Simulation summary

## amorphous InGaZnO4 of low density (5.53 g/cm³), O atom (bonded to 1 Ga and 3 Zn; to 1 Ga and 2 Zn without the defect; 3.71 Å from the defect) at an O vacancy holding one H (charge -1; as H on metal; the missing O was bonded to 1 Ga and 2 Zn; nearest metals Ga at 1.6 Å, Zn at 2.4 Å, Zn at 2.8 Å, Zn at 3.3 Å and Ga at 3.3 Å)
DFT-r2SCAN results
remark: such values missed their lab check; a learned potential made the glass; metals trap two of the electrons, and in HSE06 such forms are almost never as stable as charge +1
NQCC C_Q for ¹⁷O: 3.77 MHz
asymmetry parameter η of the electric field gradient tensor: 0.60